{"compound": "AlScO3", "space_group": "Pnma", "system": "temperature: 300, grain: 20", "method": "r2SCAN meta-GGA", "κph ∥ c (300 K, BTE, r2SCAN) [W/m·K]": 12.78}
{"compound": "NiCo2Zr2YSb3", "space_group": "P3m1", "system": "temperature: 300", "method": "r2SCAN meta-GGA", "κph ∥ c (300 K, BTE, r2SCAN) [W/m·K]": 10.48}
{"compound": "MgBeMo3O8", "space_group": "P3m1", "system": "temperature: 300", "method": "r2SCAN meta-GGA", "κph ∥ c (300 K, BTE, r2SCAN) [W/m·K]": 14.23}
{"compound": "orthorhombic ZnGeN2", "space_group": "Pna2_1", "system": "temperature: 300", "method": "r2SCAN meta-GGA", "κph ∥ c (300 K, BTE, r2SCAN) [W/m·K]": 66.61}
{"compound": "ScTaO4", "space_group": "I-4m2", "system": "temperature: 300", "method": "r2SCAN meta-GGA", "κph ∥ c (300 K, BTE, r2SCAN) [W/m·K]": 4.63}
{"compound": "ZnCd2MgSb4", "space_group": "Pc", "system": "temperature: 300", "method": "r2SCAN meta-GGA", "κph ∥ c (300 K, BTE, r2SCAN) [W/m·K]": 1.27}
{"compound": "YRuBeB", "space_group": "Pna21", "system": "temperature: 300", "method": "r2SCAN meta-GGA", "κph ∥ c (300 K, BTE, r2SCAN) [W/m·K]": 20.01}
{"compound": "GaZn3O3N", "space_group": "P3m1", "system": "temperature: 300", "method": "r2SCAN meta-GGA", "κph ∥ c (300 K, BTE, r2SCAN) [W/m·K]": 33.75}
{"compound": "AuZn2AgO4", "space_group": "C2/m", "system": "temperature: 300", "method": "r2SCAN meta-GGA", "κph ∥ c (300 K, BTE, r2SCAN) [W/m·K]": 9.43}
{"compound": "GaAgGeSiAs4", "space_group": "I-4", "system": "temperature: 300, grain: 50", "method": "r2SCAN meta-GGA", "κph ∥ c (300 K, BTE, r2SCAN) [W/m·K]": 8.17, "r2SCAN lattice thermal conductivity for 50 nm grains normalized to the bulk value at 300 K [%]": 32}
{"compound": "Be2SeS", "space_group": "P-4m2", "system": "temperature: 300", "method": "r²SCAN+rVV10", "κph ∥ c (300 K, BTE, r2SCAN) [W/m·K]": 64.47}
{"compound": "MgZrN2", "space_group": "P3m1", "system": "temperature: 300", "method": "r2SCAN meta-GGA", "κph ∥ c (300 K, BTE, r2SCAN) [W/m·K]": 17.22}